Simulation summary

According to SevenNet-l3i5 (machine-learned potential), the (10-10) face of tantalum monoarsenide (TaAs) (No. 194) (slab thickness = 11.6 Å) has a surface energy of 1.2 J/m².
At the DFT (PBEsol) level, an Ir4Rh5Ni(110) slab (No. 123) (slab thickness = 5.7 Å) shows a surface energy of 3.0 J/m².
According to PET-OMAD-S (machine-learned potential), the (10-10) surface of La3Ir2PtSn3 (P-62m) (13.0 Å film) has a surface energy of 1.0 J/m².
According to DFT (r2SCAN), a Ti2Pd3(110) slab (No. 63) (slab thickness = 17.8 Å) has a surface energy of 1.8 J/m².
At the PET-OMat-S (machine-learned potential) level, an Ag2SiTe3(010) slab (No. 36) (slab thickness = 11.4 Å) shows a surface energy of 0.2 J/m².
At the PET-MAD-S 1.6 (machine-learned potential) level, the (001) surface of RbKS (Pnma) (9.4 Å film) shows a surface energy of 0.3 J/m².
According to hybrid DFT (HSE06), a C14 ZrV2(10-10) slab (slab thickness = 4.5 Å) (remark: doubtful: it includes the strain energy of another functional's geometry) has a surface energy of 1.9 J/m².
According to hybrid DFT (HSE06), a MgAu2Sn(110) slab (No. 225) (slab thickness = 9.5 Å) (remark: doubtful: it includes the strain energy of another functional's geometry) has a surface energy of 0.5 J/m².
According to rev-vdW-DF2, the (10-10) surface of ZrIrP (P-62m) (11.0 Å film) (remark: doubtful: it includes the strain energy of another functional's geometry) has a surface energy of 2.4 J/m².
According to r2SCAN+rVV10, a Cr3N(11-20) slab (No. 182) (slab thickness = 11.5 Å) has a surface energy of 3.4 J/m².
According to SOGGA, an Y5Ag(110) slab (No. 123) (slab thickness = 10.0 Å) (remark: doubtful: it includes the strain energy of another functional's geometry) has a surface energy of 1.0 J/m².
According to hybrid DFT (HSE06), the (100) surface of SrNiSi3 (I4mm) (6.2 Å film) (remark: doubtful: it includes the strain energy of another functional's geometry) has a surface energy of 1.0 J/m².
At the HSE12+SOC level, the (110) surface of TiNi2Ga (P4/mmm) (4.3 Å film) (remark: doubtful: it includes the strain energy of another functional's geometry) shows a surface energy of 1.5 J/m².
According to DFT (PBEsol), an AuAg4In(100) slab (No. 65) (slab thickness = 8.2 Å) has a surface energy of 1.1 J/m².
At the PET-OMAD-S (machine-learned potential) level, the (100) surface of Ca2Ir2In (P4/mbm) (13.7 Å film) shows a surface energy of 1.1 J/m².
According to hybrid DFT (HSE06), a CrB-type YGe(110) slab (slab thickness = 7.9 Å) (remark: doubtful: it includes the strain energy of another functional's geometry) has a surface energy of 1.6 J/m².